Simulation summary

OH-terminated α-cristobalite SiO2(101) with 4.9 single Si-OH groups per nm², band of the antisymmetric Si-O stretch of O bonded to two Si (one mode per cell) at the reacting site after the step O-H* + SiMe2(NMe2)2 → O-SiMe(NMe2)2* + CH4, 1.6 nm² supercell | r2SCAN+rVV10 (remark: the product may have lower forms) | average length of the stretching bonds 1.617 Å | interatomic force constant along the bond axis, from the Cartesian Hessian 26.4 eV/Å² | contribution of the assigned motion to the band 77 %
amorphous Si3N4 with 4.3 F and 4.3 NH per nm², band of the Si-N stretch of NH bonded to two Si (mixed with the Si-F stretch of F bonded to Si; one mode per cell), 1.2 nm² supercell | PBEsol (remark: one small patch, and a learned potential made the glass) | average length of the stretching bonds 1.699 Å
Si(001)-2×1 without spectator adsorbates, band of the Si-Cl stretch of Cl bonded to Si (one mode per cell) at the reacting site before the step Cl* + H* → HCl(g) (at the two atoms of one dimer (Si-Cl and C-H)), 2.4 nm² supercell | r2SCAN+rVV10 | average length of the stretching bonds 2.072 Å | interatomic force constant along the bond axis, from the Cartesian Hessian 13.5 eV/Å² | contribution of the assigned motion to the band 72 %
amorphous HfO2 with 6.7 OH per nm², band of the Hf-O stretch of OH bonded to two Hf (one mode per cell) at the reacting site after the step O-H* + HfCl4 → O-HfCl3* + HCl, 1.2 nm² cell | PBEsol (remark: one small patch, and a learned potential made the glass; the product may have lower forms) | average length of the stretching bonds 2.097 Å